DFT results

An O atom (bonded to 2 In and 2 Ga; to 1 In and 2 Ga without the defect; 3.17 Å from the defect) at an O vacancy holding two H (charge +2; as one H on metal and a hydroxyl; the missing O was bonded to 2 In and 2 Ga; nearest metals Ga at 1.8 Å, Ga at 1.9 Å, In at 2.7 Å, In at 3.2 Å and Ga at 3.5 Å) in amorphous ternary oxide containing indium and gallium in a mole ratio of 2 to 1 was studied in LAK on r2SCAN geometries (remark: such values missed their lab check; a learned potential made the glass; includes a lasting rearrangement of the glass), where its quadrupole coupling C_Q of ¹⁷O equals 3.56 MHz.
Mo(NH2)I4* → Mo(NH2)I3* + I* on the Mo/N-terminated β-Mo2N(001) surface was studied in harmonic transition-state theory on optB88-vdW//rev-vdW-DF2 (remark: the same calculation in rev-vdW-DF2 missed its lab check on barriers; close to its periodic image, so may depend on the cell's size; no saddle, as the path falls straight to the products), where its log10 of the forward rate constant in s⁻¹ (200 °C) equals 12.0, its log10 of the forward rate constant in s⁻¹ (300 °C) equals 12.1 and its log10 of the forward rate constant in s⁻¹ (400 °C) equals 12.2.